Simulation summary

compound & symmetry & system & method & remark & result \\
\hline
elementary step CH₃C(C)CC(CH₃)CHO* + O* → CH₃C(C)CC(CH₃)CO* + OH* on Ru(10-11) & - & - & RPBE//rev-vdW-DF2 & a lower path, on which other bonds change too, may exist & activation energy relative to the separately adsorbed reactants 1.50 eV \\
single Cu atom on freestanding pristine monolayer NbS₂ in the 1H phase & - & - & RPBE on rev-vdW-DF2 geometries & the same calculation in r2SCAN+rVV10 missed its lab check & depth of the deepest binding site below the free-atom energy (positive if bound) 2.67 eV; saddle-point energy for passing through, measured from the free-atom limit 0.36 eV \\
the gas-phase dissociative electron attachment e⁻ + GaF3(NCMe) → GaF2(NCMe) + F⁻ & - & NCMe: acetonitrile & B2GP-PLYP-D3(BJ)//ωB97X-D3(BJ) & not checked against measurements & 0 K thermochemical limit for the reaction 2.32 eV \\
the aqueous cleavage of the Si-H bond of Si(GeH3)2(SiH3)-H (a cluster model of SiGe) by OH⁻ & - & 3 further explicit waters, etchant at 1 mol/L, associative path & ωB97M-V/SMD//B3LYP-D4 & this method missed its lab check; the change with temperature is unreliable & effective activation Gibbs energy at 80 °C (maximum rise above the lowest preceding minimum, reactants included) 89.6 kJ mol⁻¹; log10 of the pseudo-first-order Eyring rate constant per bond in s⁻¹ at 80 °C and 1 mol/L etchant -0.4 \\
gas-phase protolysis Pt(MeCp)(CH3)3 + HI → Pt(MeCp)(CH3)2I + CH4 & - & - & transition-state theory with Eckart tunneling on PBE0-D3(BJ)//ωB97X-D3(BJ) & the same calculation in ωB97M-V missed its lab check on rates & common logarithm of the high-pressure limiting rate coefficient in cm³ molecule⁻¹ s⁻¹ at 100 °C -24.3; common logarithm of the high-pressure limiting rate coefficient in cm³ molecule⁻¹ s⁻¹ at 200 °C -22.2; common logarithm of the high-pressure limiting rate coefficient in cm³ molecule⁻¹ s⁻¹ at 300 °C -20.8; common logarithm of the high-pressure limiting rate coefficient in cm³ molecule⁻¹ s⁻¹ at 400 °C -19.8 \\
Cu substituting for Al at the metastable form of the coincidence interface of Al-terminated θ-CuAl2(001) with Ta-terminated WC-type TaN(0001) & - & one antisite atom per 1.08 nm², 3:15 coincidence of surface cells, 15° rotation, TaN strained by 0.1% and -3.7% & r2SCAN & not checked against measurements; an idealized interface, with no sites tried inside the TaN; the clean interface may be only metastable & energy change on moving the solute from a substitutional site in bulk CuAl₂ to the most stable segregation site -0.24 eV \\
monoclinic (P21/c) ZrO2 with Co on 3.12% of the cation sites and compensating vacancies on 1.56% of the O sites & - & stress-free, one quasi-random Zr31CoO63 cell & HSE06 & not checked against measurements & calculated VBM–CBM gap (counting any defect levels) 4.55 eV \\
Si(001)-(2×1):H surface, apart from the reacting sites & - & reaction H2O(g) → OH* + H* (dissociative adsorption) at the two atoms of one dimer (bare Ge and bare Ge), surface supercell of 2.36 nm² & transition-state theory on HSE06-D3(BJ)//r2SCAN+rVV10 & r2SCAN+rVV10 missed its lab check on barriers & log10 of the surface reaction rate constant in s⁻¹, starting from the adsorbed state, at 800 °C 8.8; log10 of the surface reaction rate constant in s⁻¹, starting from the adsorbed state, at 1000 °C 9.3 \\
β-Si₃N₄(0001) termination carrying 6.0 NH₂ + 6.0 NH per nm² & - & surface N atom (bonded to Si, and to W of the adsorbate; accepting an H bond from N; 0.1 Å below the adsorbate-free surface's top heavy atom) beside the adsorbed product of the step N-H* + WF6 → N-WF5* + HF, coverage 0.67 × 10¹⁴ cm⁻² & r2SCAN on r2SCAN+rVV10 geometries & the product may have lower forms & Bader charge on N in the ground state -1.58 e; Bader charge on N in the core-hole state, including the charge of the hole -1.30 e \\
an extra H atom in amorphous WSi2 & - & in one cell, at the highest saddle of the easiest endless path, with nearby atoms W 1.81, W 1.82, W 1.86 Å away, without zero-point energy & RPBE on rescaled r2SCAN geometries & not checked against measurements; the chain of hops may not join up in DFT; for H in metallic glasses such barriers are mostly above the measured ones; a learned potential made the glass & activation energy of permeability (per atom, from H₂ gas) 1.10 eV; activation energy for diffusion 0.99 eV \\
pseudomorphic Rh on W(100) & - & 1 monolayer & r2SCAN+rVV10 & the slab's magnetism may be an artefact & vacuum level relative to the Fermi level 4.99 eV; shortest adlayer–W(substrate) interatomic distance, first adlayer 2.57 Å; mean Bader charge per first-layer atom -0.68 e; absolute Hirshfeld spin moment per atom of the top layer 0.16 μB; first moment of the top layer's d-projected DOS relative to E_F -2.25 eV \\
Ni–Mo pair (neutral atoms, isolated) & - & lowest-energy state found, with respect to the isolated atoms & scalar-relativistic ωB97M-V & not checked against measurements & interaction potential at an internuclear distance of 0.25 Å 11867.7 eV; interaction potential at an internuclear distance of 0.3 Å 7603.4 eV; interaction potential at an internuclear distance of 0.35 Å 5098.8 eV; interaction potential at an internuclear distance of 0.4 Å 3546.0 eV; interaction potential at an internuclear distance of 0.45 Å 2523.0 eV; interaction potential at an internuclear distance of 0.5 Å 1846.1 eV \\
a-InGaZnO₄ (6.9 OH/nm²) & - & Si atom (in C6H15O3Si; bonded to 3 O, and to O of the surface) of the adsorbed product of the step O-H* + Si(OEt)4 → O-Si(OEt)3* + EtOH, coverage 0.86 × 10¹⁴ cm⁻² & PBEsol ΔSCF on r2SCAN+rVV10 geometries & its lab check passed, but had no case like this; one small patch, and a learned potential made the glass; the surface is metastable, as it has a lower form; the product may have lower forms & Si 2p3/2 XPS peak position on a binding-energy scale zeroed at the adsorbate-free surface's vacuum level and calibrated with one measured line 106.63 eV \\
reaction SiC* → C* + Si* on Si-terminated MnP-type RhSi(011) (axes b < a < c) & - & - & harmonic transition-state theory on r2SCAN+rVV10//rev-vdW-DF2 & the same calculation in rev-vdW-DF2 missed its lab check on barriers & common logarithm of the rate constant of the back reaction in s⁻¹ per site, at 300 °C and unit coverages 9.1 \\
gas-phase reaction Mo(CO)5(PF3) → Mo(CO)4(PF3) + CO & - & - & a collision-limit estimate on r2SCAN-D4//PBE0-D3(BJ) & not checked against measurements & maximum possible log10 k∞ at 200 °C, k∞ in s⁻¹ -1.8; maximum possible log10 k∞ at 300 °C, k∞ in s⁻¹ 1.5; maximum possible log10 k∞ at 400 °C, k∞ in s⁻¹ 3.9 \\
reaction Ti(C₂H₄)Br₃* → TiBr₃* + C₂H₄* on Al-terminated γ-TiAl(110) & - & - & harmonic transition-state theory on RPBE//rev-vdW-DF2 & may include the slab's own magnetism & common logarithm of the rate constant of the back reaction in s⁻¹ per site, at 300 °C and unit coverages 12.7 \\
H loss from CH₂N* to give HCN* and H* on the Si-terminated (10-11) facet of hexagonal-phase MoSi₂ & - & - & rev-vdW-DF2 & not checked against measurements & ΔE_rxn (species adsorbed separately) -0.18 eV \\
reaction Al(CH3CH(CH2)CH3)2(acac)* → Al(CH3CH(CH2)CH3)2* + acac* on Al-terminated θ-CuAl2(001) & - & acac: acetylacetonate & r2SCAN+rVV10//rev-vdW-DF2 & the same calculation in rev-vdW-DF2 missed its lab check; DFT didn't follow the whole path & forward activation barrier from the adsorbed reactant 1.47 eV; energy of the activated complex relative to the reactant in the gas phase -0.57 eV \\
WSi₂ & I4/mmm & F-for-Si substitution (F_Si) & RPBE & not checked against measurements & relative formation energy of F (most stable site = 0) under extreme W-rich conditions, at which a native defect forms at no energy cost 0.00 eV; relative formation energy of F (most stable site = 0) under extreme Si-rich conditions, at which a native defect forms at no energy cost 2.83 eV; formation energy relative to the most stable F site, at the midpoint of the chemical potential range 0.00 eV \\
gas-phase dissociation TiCp(OH)3⁻ → Ti(OH)3 + Cp⁻ & - & - & ωB97M-V//ωB97X-D3(BJ) & not checked against measurements & energy of dissociation at 0 K 1.72 eV \\
Sigma 17 (530)[001] symmetric tilt CSL boundary in iron (BCC) & - & - & r2SCAN & r2SCAN probably overstates its magnetism & largest interstitial void radius, measured to the nearest nucleus 2.04 Å \\
gaseous WO(CH3O)F3 & - & - & ωB97X-D3(BJ) & - & permanent dipole moment 4.03 D \\
reaction Mo((CH3)3CN)* → Mo(CH3C(CH2)(CH3)N)* + H* on Si-terminated Mo3Si(110) & - & - & RPBE//rev-vdW-DF2 & this method puts whole depositions too far uphill & ΔE_rxn (species adsorbed separately) 0.84 eV \\
a-In–Ga–Zn–O with cation ratio In:Ga:Zn = 2:1:3 & - & O atom (of a hydroxyl; neighbours In at 2.11 Å (which has 5 O), In at 2.25 Å (6 O); H at 0.980 Å; 0.98 Å from the defect) at interstitial H (charge -1; as a hydroxyl; nearest metals In at 2.5 Å, Zn at 2.7 Å, In at 2.8 Å, In at 2.8 Å and In at 3.1 Å) & r2SCAN & such values missed their lab check; a learned potential made the glass; it may ionize in a larger cell; metals trap two of the electrons, and in HSE06 such forms are almost never as stable as charge +1; includes a lasting rearrangement of the glass & C_Q (e²qQ/h) of ¹⁷O -5.85 MHz; asymmetry η_Q of the quadrupole coupling tensor 0.55 \\
the second intermediate in the aqueous cleavage of the Ge-O bond of Ge(OH)F2-OGe(OH)3 (a cluster model of GeO2) by HF with H3O⁺ & - & 3 further explicit waters, etchant at 1 mol/L, its parts already together, associative path; at this point: adduct & ωB97M-V/SMD//B3LYP-D4 & - & Wiberg bond index (WBI) for the Ge-O bond to the departing group 0.52; net atomic charge of the germanium centre from intrinsic atomic orbitals 1.82 e; IAO charge on the leaving O -0.89 e \\
reaction Co(tmeda)Cl2* → Co(CH3N(CH3)CH2CHN(CH3)CH3)Cl2* + H* on Si-terminated CoSi2(111) & - & tmeda: tetramethylethylenediamine & harmonic transition-state theory on rev-vdW-DF2 & this method missed its lab check on barriers; a bond is so stretched that an adsorbate may be little more than its pieces; the path may rise further; the barrier may be too low, as DFT didn't follow the whole path; only an estimate, as no saddle converged & common logarithm of the rate constant of the back reaction in s⁻¹ per site, at 300 °C and unit coverages -5.9 \\
HfN & Fm-3m & W migration by the vacancy mechanism, on Hf's site, paired with a vacancy of Hf & r2SCAN & this method missed its lab check & activation energy for diffusion with a frozen-in vacancy concentration 4.07 eV \\
dissociation of gaseous AuI into Au and I atoms & - & - & ωB97M-V//ωB97X-D3(BJ) & not checked against measurements; includes a large, rough spin-orbit shift & ΔE_diss(0 K) 2.24 eV \\
bare W(110) slab & - & reaction [C4H10O3P]* + MoOCl4 → Cl* + [C4H10O3P]MoOCl3* at a full inhibitor layer of butylphosphonic acid (bound by BuPO3H2 → PC4H10O3* + ½ H2; 5.4 per nm²), less one molecule per cell,, supercell area of 1.48 nm² & optB88-vdW//r2SCAN+rVV10 & not checked against measurements; the reference layer relaxed to a lower form & reaction energy with the products still adsorbed, referenced to the separated reactants -2.04 eV \\
Si(001)-(2×1):H surface, apart from the reacting sites & - & reaction GeH3CH3(g) → GeH2CH3* + H* (dissociative adsorption) at the two atoms of one dimer (bare Si and bare Si), surface supercell of 2.36 nm² & r2SCAN+rVV10 & - & R(Ge-Si) in the transition-state geometry, new bond 3.01 Å; R(H-Si) in the transition-state geometry, new bond 1.59 Å; transition-state interatomic distance of the Ge–H bond broken in the reaction 1.83 Å; lower bound on the imaginary frequency of the transition state 158 cm-1 \\
reaction Ir(acac)(CO)2* + O* → Ir(acac)(CO)* + CO2* on Ir(111) precovered with 5.0 O per nm² & - & 1.61 nm² cell, acac: acetylacetonate & optB88-vdW//rev-vdW-DF2 & the same calculation in rev-vdW-DF2 missed its lab check on clean surfaces' barriers; the barrier may be too high, as the path starts above the reactants' lowest state; the barrier may be too low, as DFT didn't follow the whole path; DFT didn't follow the whole path & activation energy relative to the separately adsorbed reactants 1.78 eV \\
homoepitaxial Mo adatom at a close-packed step of Mo(110), Co solute atoms sitting in every other site of the step edge & - & - & transition-state theory on PBEsol & the same calculation in r2SCAN+rVV10 missed its lab check on barriers; the added element's arrangement is assumed & step-edge diffusion hop rate per path along the lower side of the step at 25 °C 12 s⁻¹; step-edge diffusion hop rate per path along the lower side of the step at 100 °C 2400 s⁻¹; step-edge diffusion hop rate per path along the lower side of the step at 250 °C 990000 s⁻¹; step-edge diffusion hop rate per path along the lower side of the step at 400 °C 2.8e+07 s⁻¹ \\